Computed values

Q: What does MACE-MPA-0 (machine-learned potential) give for a molybdenum-for-niobium substitution (Mo_Nb) in Nb2Ta6Ti in No. 164 (1 in 8)?
A: The substitutional energy is -0.30 eV.

Q: What does PET-MAD-S 1.6 (machine-learned potential) give for a silver-for-rhodium substitution (Ag_Rh) (9-fold site) in RhSnZr in No. 190 (1 in 12)?
A: The substitutional energy is 2.21 eV.

Q: What does PBEsol give for Zn substituting for Mg in MgSn2 in R32 (1 in 8)?
A: The substitutional energy is 0.57 eV.

Q: What does MACE-MPA-0 (machine-learned potential) give for a phosphorus-for-nitrogen substitution (P_N) (next to 2 Sc and 3 Y) in N3Sc2Y in No. 63 (1 in 18)?
A: The substitutional energy is 2.66 eV.

Q: What does PBEsol give for a nickel-for-copper substitution (Ni_Cu) in AlCu2PtSc4 in No. 166 (1 in 8)?
A: The substitutional energy is -0.35 eV.

Q: What does PBEsol give for a lithium-for-copper substitution (Li_Cu) in Al3CuRh4 in No. 47 (1 in 4)?
A: The substitutional energy is -0.50 eV.

Task: estimate the r2SCAN result for a lanthanum-for-scandium substitution (La_Sc) (next to 1 Co, 4 Rh, 6 Sc and 3 Zn) in CoRh2Sc4Zn in No. 166 (1 in 16).
Answer: substitutional energy 1.34 eV

Q: What does r2SCAN give for an iron-for-manganese substitution (Fe_Mn) in CuMnZn6 in No. 123 (1 in 4)?
A: The substitutional energy is 0.42 eV.

Q: What does LDA give for a bismuth-for-tellurium substitution (Bi_Te) (site 1 of 2) in Ge6S3SeTe2 in No. 1 (1 in 4)?
A: The substitutional energy is 0.91 eV.

Q: What does MACE-MPA-0+D3(BJ) (machine-learned potential) give for a bismuth-for-selenium substitution (Bi_Se) in ordered HgS0.5Se0.5 in No. 122 (1 in 10)?
A: The substitutional energy is 1.24 eV.

Q: What does r²SCAN+rVV10 give for La substituting for Zr in Sr2ZrPbO6 in P21/c (1 in 4) (remark: doubtful: it includes the strain energy of another functional's geometry)?
A: The substitutional energy is 4.31 eV.

Task: estimate the r2SCAN result for a barium-for-cesium substitution (Ba_Cs) (next to 6 H) in BrCs3H2 in No. 164 (1 in 12).
Answer: substitutional energy 0.37 eV

Task: estimate the PET-MAD-S 1.6 (machine-learned potential) result for a bismuth-for-titanium substitution (Bi_Ti) in MoTe8TiW2 in No. 25 (1 in 4) (remark: doubtful: it includes the strain energy of another functional's geometry).
Answer: substitutional energy 3.42 eV

Q: What does PET-OMat-S (machine-learned potential) give for a zirconium-for-hafnium substitution (Zr_Hf) in Hf2LaNaO6 in No. 44 (1 in 8)?
A: The substitutional energy is 0.45 eV.

Q: What does PET-MAD-S 1.6 (machine-learned potential) give for a titanium-for-lanthanum substitution (Ti_La) in anti-ThCr2Si2-type BiLa2O2 (1 in 10)?
A: The substitutional energy is 2.37 eV.

Q: What does r2SCAN give for a tellurium-for-arsenic substitution (Te_As) (site 7 of 7) in As7Ga2In5 in No. 1 (1 in 14) (remark: doubtful)?
A: The substitutional energy is 0.58 eV.

Task: estimate the PBEsol result for a tungsten-for-tantalum substitution (W_Ta) (site 1 of 2) in Nb4Ta3 in No. 139 (1 in 15).
Answer: substitutional energy -0.09 eV

Q: What does r2SCAN give for In substituting for Sn (site 1 of 2) in MgGeSn2O6 in R3 (1 in 8)?
A: The substitutional energy is 0.32 eV.

Q: What does r²SCAN+D3(BJ)-ATM give for Ir substituting for Al in Ti2AlC MAX phase in P63/mmc (1 in 8)?
A: The substitutional energy is 0.53 eV.

Q: What does r2SCAN give for an arsenic-for-carbon substitution (As_C) in aluminum tetraoxycarbide in No. 36 (1 in 6)?
A: The substitutional energy is 3.33 eV.

Task: estimate the HSE06 result for a cobalt-for-palladium substitution (Co_Pd) (site 1 of 4) in Al9Pd13 in No. 164 (1 in 26).
Answer: substitutional energy 0.46 eV

Task: estimate the PET-OMAD-S (machine-learned potential) result for a palladium-for-iridium substitution (Pd_Ir) (site 2 of 3) in Ir5V3 in No. 38 (1 in 20).
Answer: substitutional energy 0.50 eV

Task: estimate the optPBE-vdW result for Pb substituting for Ta (next to 4 N and 2 O) in TaNO in C2/m (1 in 16) (remark: doubtful: it includes the strain energy of another functional's geometry).
Answer: substitutional energy 8.39 eV

Q: What does HSE06 give for O substituting for N (site 1 of 5) in Ti2Nb4CN5 in P1 (1 in 15) (remark: doubtful: it includes the strain energy of another functional's geometry)?
A: The substitutional energy is -1.63 eV.